Computed values

[r²SCAN] tetragonal Rb2TiBr4Cl2 (I4/mmm, #139): mixing enthalpy with respect to Fm-3m Rb2TiBr6 and Fm-3m Rb2TiCl6 = 2.244 meV atom⁻¹